Simulation summary

compound; system; theory; remark; result
bilayer with SnSe2 below and ZrSSe above, AbC BaC stacking, ZrSSe layered Se-Zr-S from the bottom; sites labeled bottom to top, uppercase for anions and lowercase for cations, strained to the same lattice parameter; rev-vdW-DF2; "not checked against measurements; sensitive to the choice of valence shells"; "energy relative to AbC AcB stacking -11.70 meV per unit cell; interlayer spacing between the facing atomic planes 3.006 Å"
upper-layer-shifted SnSSe/SnS2 bilayer, 5/12 of the long diagonal from AbC CbA, with SnSSe on top ordered Se-Sn-S from the bottom; in-plane positions lettered from the bottom up, anions as capitals, layers strained to match, AbC AcB corresponds to 1/3; r2SCAN+rVV10; not checked against measurements; "energy relative to AbC AcB stacking 9.63 meV per unit cell; interlayer spacing between the facing atomic planes 3.197 Å; electrostatic potential step (vacuum above minus below) -256.3 mV"
upper-layer-shifted HfSSe/ZrS2 bilayer, 7/12 of the long diagonal from AbC CbA, with HfSSe on top ordered Se-Hf-S from the bottom; in-plane positions lettered from the bottom up, anions as capitals, layers strained to match, AbC AcB corresponds to 1/3; r2SCAN+rVV10; not checked against measurements; "energy relative to AbC AcB stacking 10.28 meV per unit cell; interlayer spacing between the facing atomic planes 3.189 Å; electrostatic potential step (vacuum above minus below) 35.6 mV"
an antiparallel bilayer of CdI2-type ZnBr2 on HfSe2 with its upper layer shifted 5/12 of the cell's long diagonal from AbC CbA stacking; sites lettered from the bottom, anions in capitals, strained to a common lattice, AbC AcB is at 1/3; r2SCAN+rVV10; not checked against measurements; "energy relative to AbC AcB stacking 8.30 meV per unit cell; interlayer spacing between the facing atomic planes 3.286 Å; electrostatic potential step (vacuum above minus below) 95.8 mV"
antiparallel bilayer of CdI2-type ZnCl2 on PtS2 midway between AbC AcB and AbC BaC stacking; sites labeled bottom to top, uppercase for anions and lowercase for cations, strained to the same lattice parameter; rev-vdW-DF2; not checked against measurements; "energy relative to AbC AcB stacking 12.66 meV per unit cell; interlayer spacing between the facing atomic planes 3.151 Å; electrostatic potential step (vacuum above minus below) 151.1 mV"
bilayer of BiTeBr (Te-Bi-Br from the bottom) in AbC BaC stacking; stacking sequence read from the bottom up, capital letters denote anions; r2SCAN+rVV10; not checked against measurements; "energy relative to AbC AcB stacking -4.58 meV per unit cell; electrostatic potential step (vacuum above minus below) -1582.7 mV; electron transfer from the lower layer to the upper -0.76 ×10¹² cm⁻²"
an antiparallel bilayer of MgCl2 in AbC CbA stacking; sites lettered from the bottom, anions in capitals; DFT-LDA; not checked against measurements; "energy relative to AbC AcB stacking 35.53 meV per unit cell; interlayer spacing between the facing atomic planes 3.547 Å"
bilayer with ZrS2 below and SnSSe above, AbC BaC stacking, SnSSe layered Se-Sn-S from the bottom; sites labeled bottom to top, uppercase for anions and lowercase for cations, strained to the same lattice parameter; HSE06-D3(BJ) on r2SCAN+rVV10 geometries; "not checked against measurements; sensitive to the layer spacing, which this method didn't relax"; energy relative to AbC AcB stacking 20.34 meV per unit cell
ZrSSe (S-Zr-Se from the top) on PtSe2 halfway between AbC AcB and AbC BaC stacking; sites labeled bottom to top, uppercase for anions and lowercase for cations, strained to the same lattice parameter; r2SCAN+rVV10; not checked against measurements; "energy relative to AbC AcB stacking 7.82 meV per unit cell; interlayer spacing between the facing atomic planes 3.217 Å; electrostatic potential step (vacuum above minus below) 49.1 mV"
2L CaI2 (antiparallel, AbC CbA); stacking sequence read from the bottom up, capital letters denote anions; optB86b-vdW; "not checked against measurements; sensitive to the choice of valence shells"; "energy relative to AbC AcB stacking 77.12 meV per unit cell; interlayer spacing between the facing atomic planes 4.143 Å"
a bilayer of SnSSe (S-Sn-Se from the bottom) on HfSe2 in AbC CbA stacking; sites lettered from the bottom, anions in capitals, strained to a common lattice; optB86b-vdW; "not checked against measurements; rough, as the gap is nearly or fully closed; sensitive to the choice of valence shells"; "energy relative to AbC AcB stacking 81.23 meV per unit cell; interlayer spacing between the facing atomic planes 3.630 Å"
an antiparallel bilayer of MgBr2 midway between AbC AcB and AbC BaC stacking; sites lettered from the bottom, anions in capitals; rev-vdW-DF2; "not checked against measurements; sensitive to the choice of valence shells"; "energy relative to AbC AcB stacking 10.75 meV per unit cell; interlayer spacing between the facing atomic planes 3.367 Å"